First-principles data

| compound | space group | system | method | remark | result |
|---|---|---|---|---|---|
| Cu2VS4 | P-42m | - | vdW-DF | - | DOS within ~0.4 eV of EF 0.621 states/eV per atom |
| Lu2Pt | Pnma | (010) surface, 6.9 Å film | r2SCAN+SOC | - | DOS within ~0.4 eV of EF 0.963 states/eV per atom |
| YIr2Si2 | Cmme | Zr substituting for Y, 1 in 6 | DFT (PBEsol) | - | DOS within ~0.4 eV of EF 0.455 states/eV per atom |
| HfTaFe4 | P-3m1 | neutral vacant Fe site (site 3 of 3), supercell of 36 atoms | DFT (PBEsol) | doubtful | DOS within ~0.4 eV of EF 1.198 states/eV per atom; spin polarisation of the electronic states near the Fermi level -8.83 %; total spin magnetic moment of the cell 20.08 Bohr magnetons; largest local spin magnetic moment μ_spin 1.399 Bohr magnetons |
| CuAl3 | P-3m1 | Si substituting for Al (site 3 of 7), 8.33% Si | HSE06 hybrid DFT | doubtful: differences from other cells or methods may come from unequal k-meshes, smearings or other settings | DOS within ~0.4 eV of EF 0.284 states/eV per atom |
| ZrRu2Si2 | I4/mmm | - | HISS | - | DOS within ~0.4 eV of EF 0.236 states/eV per atom; GH 108.5 GPa; Hill-averaged Young's modulus 279.9 GPa; elastic stiffness c11 369.5 GPa; elastic stiffness c12 160.4 GPa; elastic stiffness c13 142.0 GPa |
| Ba2FeTaO6 | P4/mmm | - | HSE06 hybrid DFT | not the ground state | DOS within ~0.4 eV of EF 0.002 states/eV per atom; largest local spin magnetic moment μ_spin 4.177 Bohr magnetons |
| MnPt4PdAs | P4/mmm | - | DFT (PBEsol) | - | DOS within ~0.4 eV of EF 0.432 states/eV per atom; spin polarisation of the electronic states near the Fermi level 39.43 %; largest local spin magnetic moment μ_spin 3.938 Bohr magnetons |
| 1T-ZrTe2 | P-3m1 | - | HISS | - | DOS within ~0.4 eV of EF 0.120 states/eV per atom |
| Mg2RhAl3 | P6_3/mmc | neutral vacant Mg site, supercell of 36 atoms | HSE06 hybrid DFT | - | DOS within ~0.4 eV of EF 0.351 states/eV per atom |
| Sc2Co7NiAl2 | Cmm2 | closely spaced dopants | HSE06 hybrid DFT | - | DOS within ~0.4 eV of EF 0.329 states/eV per atom; spin polarisation of the electronic states near the Fermi level -1.75 %; total spin magnetic moment of the cell 25.05 Bohr magnetons; largest local spin magnetic moment μ_spin 1.995 Bohr magnetons |
| Mg3ZrCu4 | R-3m | neutral Zr-on-Mg antisite (14-fold site), 32-atom cell | HSE06 hybrid DFT | - | DOS within ~0.4 eV of EF 0.386 states/eV per atom |